V_As near the interface of coherently strained In0.5Al0.5As on In0.5Ga0.5As(001), 2.2 Å from interface 1 on the In0.5Al0.5As side, at a site with 2 Al and 2 In nearest neighbours / HSE06 hybrid DFT (remark: one site in one model; one charge is only metastable; includes a wider rearrangement of the stack; this method missed its lab check; includes rebonding) / Franck–Condon (vertical) charge transition level, -2 → -1, above the In0.5Ga0.5As valence band edge 0.74 eV / relaxation energy after the vertical transition from charge -2 to -1 0.55 eV / configuration coordinate displacement ΔQ for the -1/-2 transition 13.2 amu^½ Å
a Ga vacancy near the interface of Al2O3 on As-terminated In0.5Ga0.5As(001), 5.4 Å into the In0.5Ga0.5As from interface 1, the upper As-terminated (001) face of In0.5Ga0.5As against Al2O3, at a site bonded to 4 As / HSE06 hybrid DFT (remark: one site in one model; a metastable level; the defect moves or rebonds away from this site; this method missed its lab check) / Franck–Condon (vertical) charge transition level, +2 → +3, above the In0.5Ga0.5As valence band edge -0.28 eV / relaxation energy after the vertical transition from charge +2 to +3 0.41 eV / configuration coordinate displacement ΔQ for the +3/+2 transition 8.8 amu^½ Å
a Ga vacancy near the interface of pseudomorphic In0.5Ga0.5As on InP(001), 5.2 Å into the In0.5Ga0.5As from interface 1, at a site bonded to 4 As / HSE06 hybrid DFT (remark: one site in one model; one charge is only metastable; this method missed its lab check) / Franck–Condon (vertical) charge transition level, -2 → -3, above the In0.5Ga0.5As valence band edge 0.69 eV / relaxation energy after the vertical transition from charge -2 to -3 0.14 eV / Franck–Condon (vertical) charge transition level, -3 → -2, above the In0.5Ga0.5As valence band edge 0.43 eV / relaxation energy after the vertical transition from charge -3 to -2 0.11 eV / configuration coordinate displacement ΔQ for the -2/-3 transition 2.6 amu^½ Å